{"compound": "hexagonal Co5Ge3Ni", "space_group": "P63/mcm, hexagonal", "system": "at 6 GPa", "method": "r²SCAN", "magnetic moment [μB/atom]": 0.29}